First-principles data

Task: estimate the DFT (PBEsol) result for the V_Ti (q = 0) defect in ZrTi2Fe3 (P4/mmm) (supercell size: 54 atoms) (remark: doubtful).
Answer: density of states within about 0.4 eV of the Fermi energy 0.585 states/eV per atom